Computed values

[N12] Au5Y3 in P-62m, hexagonal, (10-10) slab, 18.9 Å film: DOS within ~0.2 eV of EF = 0.713 states/eV per atom
[GGA-PBEsol] TaBa2S2Se2 in I4/mmm, tetragonal: DOS within ~0.2 eV of EF = 0.473 states/eV per atom
[GGA-PBEsol] GaFe6 in R-3m, rhombohedral, (0001) slab, 5.7 Å film: DOS within ~0.2 eV of EF = 0.824 states/eV per atom, spin polarization P close to the Fermi level = -13.80 %, maximum spin magnetic moment on a single atom = 2.917 μB
[HSEsol] HfTiGe4 in C2/m: DOS within ~0.2 eV of EF = 0.395 states/eV per atom
[r2SCAN meta-GGA] Y6GaAs2 in P-62m, (10-10) surface, 13.6 Å film: DOS within ~0.2 eV of EF = 1.047 states/eV per atom
[r2SCAN meta-GGA] Ti2NbSn in Cmcm, (001) surface, 9.4 Å film: DOS within ~0.2 eV of EF = 1.040 states/eV per atom
[v2-sregTM] BaGa2Si2 in Cmcm, (100) surface, 8.5 Å film: DOS within ~0.2 eV of EF = 0.240 states/eV per atom
[r2SCAN meta-GGA] NiPtCo2Fe2 in P-3m1, trigonal: DOS within ~0.2 eV of EF = 0.512 states/eV per atom, spin polarization P close to the Fermi level = -49.54 %, maximum spin magnetic moment on a single atom = 3.135 μB